compound, space group, method, formation energy from the elements [eV per atom]
monoclinic LuS2, "P21/c, no. 14", PBEsol, -1.74